Computed values

Q: What does LDA give for a neutral Fe-on-Nb antisite in NbFeCo4 [F-43m] (24-atom cell)?
A: The density of electronic states g(E) within roughly 0.4 eV on either side of the Fermi level is 1.362 states/eV per atom, the spin polarization around the Fermi energy is -50.69 %, the M<sub>tot</sub> per cell is 32.18 μB and the max. atomic spin moment m<sub>s</sub> is 2.756 μB.